| Formula | System | Functional | Remark | Result |
|---|---|---|---|---|
| m-Hf₀.₅Zr₀.₅O₂ (111) slab in vacuum (P21/c, 5 cation layers) | interleaved Hf and Zr planes, top and bottom surfaces each with 1 HF adsorbed per 49 Å² cell | r2SCAN+rVV10 | not checked against measurements | mean QTAIM charge of the cations in cation plane 1 from the surface (top and bottom averaged) 2.66 e; mean QTAIM charge of the cations in cation plane 2 from the surface (top and bottom averaged) 2.66 e; mean QTAIM charge of the cations in cation plane 3 from the surface (top and bottom averaged) 2.66 e |
| a free-standing (011) film of 4 cation layers cut from monoclinic (P21/c) HfO2 | bare | r2SCAN+rVV10 | not checked against measurements | mean QTAIM charge of the cations in cation plane 1 from the surface (top and bottom averaged) 2.58 e; mean QTAIM charge of the cations in cation plane 2 from the surface (top and bottom averaged) 2.63 e |